Crystal & Space group & Case & Method & Remark & Result \\
\hline
CaHgBr2 & R-3m & - & LDA & doubtful: it relaxed to a cell whose proportions differ from the given one's by over 8%; without LO-TO splitting & highest zone-center phonon 262 cm-1 \\
cadmium mercury zinc telluride (Cd2HgZn3Te6) & Pm & - & GGA-PBEsol & - & theoretical widest gap near the Fermi level 0.497 eV; theoretical gap between filled and empty levels 0.497 eV \\
Ba-Au-In-Bi compound BaAu2InBi & I-4m2 & - & PET-OMat-S (machine-learned potential) & - & shear modulus (Hill average) 17.21 GPa; Young's modulus (Hill average) 46.67 GPa; elastic constant C11 76.76 GPa; elastic constant C12 36.78 GPa; elastic constant C13 44.99 GPa; elastic constant C33 78.98 GPa \\
3R-GaSe & - & substitutional zinc impurity at the selenium site (Zn_{Se}) (site 2 of 2), on 1 of 14 sublattice sites & TASK & - & net spin moment of the cell 1.996 μB; largest spin moment on one atom 0.248 μB \\